Computed values

- LiSrCaMg$_2$ScN$_4$ (space group P2$_1$/m): r²SCAN bulk modulus B 96 GPa
- Ga2Sb4O8S (space group P-421c): r2SCAN+rVV10 calculated density 6.01 g/cc, formation energy ΔE$_{cp}$ relative to the most competing phases 103 meV/atom, E$_{coh}$ 4.29 eV/atom
- (001)-oriented B19 MoIr surface: r²SCAN surface energy per unit area 2.62 J/m²
- Ac$_2$BiO$_2$ (space group I4/mmm): r²SCAN calculated density 8.84 g/cc, formation energy ΔE$_{cp}$ relative to the most competing phases -106 meV/atom, E$_{coh}$ 5.89 eV/atom, electronic density of states at the Fermi level N(E$_F$) 0.17 per eV per atom